RhSiSe3Cl (P3m1) / r2SCAN+rVV10 / mass density 5.24 g/cm^3 / formation energy ΔE_cp relative to the most competing phases 160 meV per atom / cohesive energy per atom 3.92 eV/atom
fluorite-type strontium dibromide, element: Br, temperature: 600, vacancies: 2 / PET-MAD, by classical dynamics (remark: from a line fitted to a curved Arrhenius plot) / Arrhenius barrier E_act for Br diffusion at a vacancy fraction of 2% on Br sites, by MD with a universal ML force field 0.47 eV
Mo4AlLiO8 (No. 216) / HSE06 / net spin moment 0.00 μB/atom
Sn2CdAs2 (No. 160) / r2SCAN+rVV10 / volume per atom 26.5 Å^3/atom
SnHgSr2 (No. 225) / r2SCAN+rVV10 / negative of the reaction energy for N2 uptake 1.20 eV per molecule
Mn2CoS3 (No. 166) / r2SCAN+rVV10 / formation energy from the elements -0.84 eV/atom
MoBi2O5 (No. 2) / r2SCAN+rVV10 / mass density 6.76 g/cm^3 / formation energy ΔE_cp relative to the most competing phases 121 meV per atom / cohesive energy per atom 4.77 eV/atom
TiCrPt2O6 (No. 65) / r2SCAN+U / mass density 8.68 g/cm^3 / formation energy ΔE_cp relative to the most competing phases 190 meV per atom / total density of states (TDOS) at E_F 0.30 per eV per atom
tungsten(IV) oxide (WO2) (No. 136) / r2SCAN+U / largest local moment 1.01 μ_B / net magnetization 0.67 T / magnitude of the spin polarization at the Fermi level 100 % / magnetic energy difference ΔE = E_other − E_FM (lowest-energy other order) 19 meV per magnetic atom
HfFeSi3 (Pnma) / r²SCAN / formation energy from the elements -0.43 eV/atom
TiCa3BaAs4 (No. 218), (110) surface / r²SCAN / E_surf 1.12 J/m2
Y2Ge (No. 63) / r²SCAN (remark: the magnetic order is undecided) / largest local moment 0.51 μ_B / net magnetization 0.01 T / magnitude of the spin polarization at the Fermi level 14 %
MgMnNi4Al2 (I4/mmm) / r²SCAN / net spin moment 0.66 μB/atom
Fe8Mn (No. 139), (301) surface / r²SCAN / E_surf 2.36 J/m2
MgZrB2O6 (No. 149) / r²SCAN / elastic shear modulus 73 GPa / Young's modulus E 188 GPa
Ga2Mn3CrHf6N2 (No. 74) / r²SCAN / mass density 11.24 g/cm^3 / formation energy ΔE_cp relative to the most competing phases 1 meV per atom / cohesive energy per atom 5.57 eV/atom / total density of states (TDOS) at E_F 0.43 per eV per atom
RuYClO6 (No. 14) / r2SCAN+rVV10 / mass density 4.08 g/cm^3 / formation energy ΔE_cp relative to the most competing phases 82 meV per atom / cohesive energy per atom 4.80 eV/atom
AuCuAgNaS2 (No. 119) / HSE06 / volume per atom 20.1 Å^3/atom
Cr7Ge (P-4m2) / r²SCAN / volume per atom 13.1 Å^3/atom
KBa2Be2BC6O18 (No. 5) / HSE06 / mass density 3.05 g/cm^3 / formation energy ΔE_cp relative to the most competing phases 24 meV per atom
CuMgAlTe3 (P2221) / r2SCAN+rVV10 / mass density 4.75 g/cm^3 / formation energy ΔE_cp relative to the most competing phases 13 meV per atom / cohesive energy per atom 3.46 eV/atom
Cr6HfTe (No. 123), double counting: fixed, bands: r2scan, kelvin: 600 / r2SCAN+DMFT at 600 K with a fixed double counting, paramagnetic / PM-state E_gap (DMFT) 0.0 eV / m*/m_band (DMFT) 1.50 / electronic specific heat coefficient γ per formula unit from dynamical mean-field theory 27.0 mJ/(mol K²) / max. long-lived local moment m_z (DMFT, PM phase) 0.52 μ_B / maximum DMFT instantaneous local moment √⟨m_z²⟩ 2.16 μ_B
Fe16Ti4Hf3Sb (No. 215), (210) surface / r²SCAN / E_surf 2.48 J/m2
Co2Fe2B (No. 51) / r²SCAN / calculated band gap 0.00 eV
B1 cadmium monoxide, (100) surface / r²SCAN / valence band maximum below the vacuum level 4.98 eV
SnMoN (P-3) / r2SCAN+rVV10 / volume per atom 19.1 Å^3/atom
MoFeNaO5 (No. 156) / r2SCAN+U / calculated band gap 2.28 eV
LaGeP2 (P21) / r2SCAN+rVV10 / formation energy from the elements -0.91 eV/atom
Mn4MoHf (No. 216) / r²SCAN / volume per atom 14.9 Å^3/atom
Cu3Mo (No. 123) / r²SCAN / net spin moment 0.00 μB/atom
WHfC2 (No. 194) / HSE06 / HSE06 bulk modulus 334 GPa / HSE06 shear modulus G 236 GPa / elastic modulus E at the HSE06 level 573 GPa
RuAu2Te3 (No. 8) / r2SCAN+rVV10 / volume per atom 22.6 Å^3/atom